With r2SCAN-D4//ωB97X-D3(BJ), we obtain for the vapor-phase protolysis SiH$_{2}$(N(CH$_{3}$)$_{2}$)(OH) + H$_{2}$O → SiH(N(CH$_{3}$)$_{2}$)(OH)$_{2}$ + H$_{2}$ a ΔH$_{rxn}$ at 298 K of -113.8 kJ mol⁻¹.
Calculations on the gas-phase reaction TiI4 + CH3SH → Ti(CH3S)I3 + HI with CCSD(T)//ωB97X-D3(BJ) (remark: the same calculation in ωB97M-V missed its lab check on transition metals' reaction enthalpies) yield a ΔH$_{rxn}$ at 298 K of 37.8 kJ mol⁻¹.
Calculations on the gas-phase ligand exchange MoO2Cl2 + BBr3 → MoO2BrCl + BBr2Cl with ωB97M-V//ωB97X-D3(BJ) (remark: not checked against measurements) yield a ΔH$_{rxn}$ at 298 K of -15.8 kJ mol⁻¹, a reaction free energy ΔG at 100 °C and 1 bar of -21.1 kJ mol⁻¹, a reaction free energy ΔG at 200 °C and 1 bar of -22.5 kJ mol⁻¹, a reaction free energy ΔG at 300 °C and 1 bar of -23.9 kJ mol⁻¹ and a reaction free energy ΔG at 400 °C and 1 bar of -25.3 kJ mol⁻¹.
With PW6B95-D3(BJ)//ωB97X-D3(BJ), we obtain for the gas-phase reaction of Ru(cod)(CO)$_{2}$ with SiH$_{2}$Cl$_{2}$ to give RuH(SiHCl$_{2}$)(cod)(CO)$_{2}$ (cod: 1,5-cyclooctadiene) (remark: the same calculation in ωB97M-V missed its lab check on transition metals' reaction enthalpies) a ΔH$_{rxn}$ at 298 K of -145.1 kJ mol⁻¹.
Calculations on the gas-phase silylation reaction MoCl$_{4}$ + Si$_{2}$Cl$_{6}$ → Mo(SiCl$_{3}$)Cl$_{3}$ + SiCl$_{4}$ with r2SCAN-D4//ωB97X-D3(BJ) (remark: not checked against measurements) yield a ΔH$_{rxn}$ at 298 K of -11.7 kJ mol⁻¹.
Calculations on the vapor-phase reaction of NiCl$_{2}$(TMEDA) with SiH(CH$_{3}$)$_{3}$ to form NiHCl(TMEDA) and SiCl(CH$_{3}$)$_{3}$ (tmeda: tetramethylethylenediamine) with ωB97M-V//ωB97X-D3(BJ) (remark: not checked against measurements; a ground state's spin is unsure) yield a ΔH$_{rxn}$ at 298 K of 52.6 kJ mol⁻¹, a reaction free energy ΔG at 100 °C and 1 bar of 49.4 kJ mol⁻¹, a reaction free energy ΔG at 200 °C and 1 bar of 48.3 kJ mol⁻¹, a reaction free energy ΔG at 300 °C and 1 bar of 47.2 kJ mol⁻¹ and a reaction free energy ΔG at 400 °C and 1 bar of 45.9 kJ mol⁻¹.
With PW6B95-D3(BJ)//ωB97X-D3(BJ), we obtain for HfI$_{4}$ + HBr → HfBrI$_{3}$ + HI (gas-phase protonolysis) (remark: the same calculation in ωB97M-V missed its lab check on transition metals' reaction enthalpies) a ΔH$_{rxn}$ at 298 K of -12.3 kJ mol⁻¹.
Calculations on the gas-phase reaction AlCl2F + HF → AlClF2 + HCl with r2SCAN-D4//ωB97X-D3(BJ) yield a ΔH$_{rxn}$ at 298 K of -25.8 kJ mol⁻¹.
With r2SCAN-D4//ωB97X-D3(BJ), we obtain for the gas-phase silylation reaction WOCl$_{4}$ + Si$_{2}$Cl$_{6}$ → WO(SiCl$_{3}$)Cl$_{3}$ + SiCl$_{4}$ (remark: not checked against measurements) a ΔH$_{rxn}$ at 298 K of -6.8 kJ mol⁻¹.
With PW6B95-D3(BJ)//ωB97X-D3(BJ), we obtain for the insertion SiCl(CH$_{3}$)$_{3}$(g) + SiHCl(g) → CH$_{3}$SiHClSiCl(CH$_{3}$)CH$_{3}$(g) a ΔH$_{rxn}$ at 298 K of -186.6 kJ mol⁻¹.
Calculations on the gas-phase abstraction Ru(C2H5)Cp(CO)2 + O → Ru(C2H4)Cp(CO)2 + OH with PW6B95-D3(BJ)//ωB97X-D3(BJ) (remark: the same calculation in ωB97M-V missed its lab check on transition metals' reaction enthalpies) yield a ΔH$_{rxn}$ at 298 K of -54.2 kJ mol⁻¹.
With PBE0-D3(BJ)//ωB97X-D3(BJ), we obtain for the gas-phase reaction Ru(acac)2(CO) + SiH3NHSiH3 → RuH(N(SiH3)2)(acac)2(CO) (second reactant: a molecular model of an imide bridge; surface modeled: silicon nitride; acac: acetylacetonate) (remark: not checked against measurements; a species has a lower, rearranged form; the path may end in a higher isomer of the product) a ΔH$_{rxn}$ at 298 K of 90.9 kJ mol⁻¹.